hexagonal Ta₂MoS₆ (P6̄2m, #189) was studied in DFT-r2SCAN, where its average volume per atom equals 21.8 Å^3/atom. Within r2SCAN+rVV10, monoclinic NaCaBiSe₃ (Cm, #8) is found to have an average volume per atom of 26.2 Å^3/atom. monoclinic AgNO₃·H₂O (C2, #5) was studied in r2SCAN+rVV10, where its average volume per atom equals 10.6 Å^3/atom. Within r2SCAN+rVV10, triclinic MgCrO₄·5H₂O (P1̄, #2) is found to have a magnetic moment of 0.00 Bohr magnetons per atom. Within r2SCAN+rVV10, monoclinic BaNb₂O₃N₂ (C2/m, #12) is found to have an average volume per atom of 13.7 Å^3/atom. Sr2Pd2Ag (Immm) was studied in anisotropic Eliashberg theory in PBEsol, where its Tc (aniso. Eliashberg) equals 0.0 K. orthorhombic YCrB₄ (Cmmm, #65) was studied in DFT-r2SCAN, where its magnetic moment equals 0.00 Bohr magnetons per atom. rhombohedral CaTi₃N₄ (R3̄m, #166) was studied in DFT-r2SCAN, where its average volume per atom equals 10.4 Å^3/atom. Within DFT-r2SCAN, orthorhombic Pb₃Sb (Cmcm, #63) is found to have a density ρ of 9.91 g/cc, an E_hull (compound itself excluded from the hull) of 67 meV per atom, an energy of cohesion of 2.72 eV atom⁻¹ and a density of states at the Fermi level of 0.47 per eV per atom. KNa2BN2 (I4/mmm) was studied in the Bethe-Salpeter equation (on r2SCAN's bands), where its Eb^BSE (lowest singlet exciton) equals 0.839 eV, its first bright exciton energy above S1 equals 629 meV and its E(S1) − E(T1) equals 174.7 meV. trigonal K₂Cd₃BH₄ (P3, #143) was studied in r2SCAN+rVV10, where its minimum principal-axis plasma energy ħω_p,min equals 0.16 eV, its total solar absorptance of a smooth, flat surface equals 49 %, its plasmonic figure of merit −ε′/ε″ at 633 nm equals 0.05, its reflectivity R(λ = 633 nm) equals 45 %, its visible light transmission (VLT) at 10 nm film thickness equals 46 % and its ΔR between polarizations at 633 nm equals 39 points. Within DFT-r2SCAN, tetragonal Ti₂Ir (I4/mmm, #139) is found to have a magnetic moment of 0.00 Bohr magnetons per atom.